Calculated properties

Si(111) surface with each topmost Si atom bonded to one Br atom, etch step (*Si)3SiBr + HF(g) → (*Si)3SiF + HBr(g) (HF replacing Br), 1.15 nm² cell by r2SCAN+rVV10 -> Si-F distance at the transition state (a bond that the reaction forms) 1.90 Å, Br-H distance at the transition state (a bond that the reaction forms) 1.64 Å, scissile F–H bond length in the transition structure 1.17 Å, scissile Si–Br bond length in the transition structure 2.69 Å, lower bound on the magnitude of the TS imaginary frequency 433 cm^-1
α-cristobalite SiO2(101) with 4.9 single Si-OH groups per nm², etch step (*CH2)SiF2(CH3) + HF(g) + H2O(g) → *CH3 + H2O(g) + SiF3(CH3)(g) (HF breaking the last Si-C back bond, with H2O as the proton's relay), 1.63 nm² cell by r2SCAN+rVV10 -> Si-F separation at the saddle point (bond formed in the reaction) 1.72 Å, O-H separation at the saddle point (bond formed in the reaction) 0.99 Å, C-H separation at the saddle point (bond formed in the reaction) 1.36 Å, F-H separation at the saddle point (bond broken in the reaction) 1.76 Å, O-H separation at the saddle point (bond broken in the reaction) 1.29 Å, Si-C separation at the saddle point (bond broken in the reaction) 2.01 Å